DFT results

- Hf12Al3Sn (space group P4/mmm, #123): PBEsol DOS within ~0.4 eV of E_F 0.826 states/eV per atom
- NbPtGe (space group Pnma, #62): PBEsol DOS within ~0.4 eV of E_F 0.646 states/eV per atom, VRH shear modulus G 65.32 GPa, polycrystalline Young's modulus (Hill) 178.0 GPa, VRH Poisson's ratio 0.362, longitudinal wave speed c_L in a polycrystal 4.885 km s⁻¹, transverse wave speed c_T in a polycrystalline solid 2.269 km s⁻¹
- Ta2Ni4AlGe5 (space group I4/mmm, #139): r2SCAN DOS within ~0.4 eV of E_F 0.452 states/eV per atom
- Ca3NiGa3 (space group P-1), Fe substituting for Ni, 1 in 4: PBEsol DOS within ~0.4 eV of E_F 0.697 states/eV per atom, spin polarization near E_F -4.65 %, net μ_spin per cell 1.185 Bohr magnetons, highest spin magnetic moment among all atomic sites 1.683 Bohr magnetons
- SrTiB4 (space group Cmmm): TM DOS within ~0.4 eV of E_F 0.326 states/eV per atom
- La4PdAg3 (space group Pmm2, #25): optB88-vdW DOS within ~0.4 eV of E_F 0.990 states/eV per atom
- TaPtSe2Te2 (space group P-3m1, #164), neutral Se antisite on the Pt site, supercell of 24 atoms: optPBE-vdW DOS within ~0.4 eV of E_F 0.392 states/eV per atom
- Ta5WTiC7 (space group R3m, #160): vdW-DF-cx DOS within ~0.4 eV of E_F 0.333 states/eV per atom
- Al8C3N4 (space group R-3m, #166): r2SCAN+D4 DOS within ~0.4 eV of E_F 0.084 states/eV per atom
- Ca2Pd2Cu4P5 (space group I4/mmm, #139), neutral Pd vacancy, supercell of 26 atoms: r2SCAN+SOC DOS within ~0.4 eV of E_F 0.279 states/eV per atom
- MgRu6As4 (space group P-6m2): vdW-DF-cx DOS within ~0.4 eV of E_F 0.673 states/eV per atom
- Y4InS3 (space group I4/mmm, #139): r2SCAN DOS within ~0.4 eV of E_F 0.267 states/eV per atom, VRH shear modulus G 48.80 GPa, polycrystalline Young's modulus (Hill) 121.3 GPa, elastic constant C11 185.4 GPa, elastic constant C12 25.22 GPa, elastic constant C13 23.31 GPa
- MgYNiCu (space group F-43m, #216), neutral Mg antisite on the Cu site, supercell of 32 atoms: PBEsol DOS within ~0.4 eV of E_F 0.676 states/eV per atom
- AuAg5In2 (space group Pbam, #55), neutral Au vacancy, supercell of 32 atoms: mBEEF DOS within ~0.4 eV of E_F 0.291 states/eV per atom
- Ca2BiSb2 (space group C2/m, #12): mBEEF DOS within ~0.4 eV of E_F 0.405 states/eV per atom
- NbCoAl (space group I4mm, #107): mBEEF DOS within ~0.4 eV of E_F 0.612 states/eV per atom, spin polarization near E_F -14.14 %, highest spin magnetic moment among all atomic sites 1.317 Bohr magnetons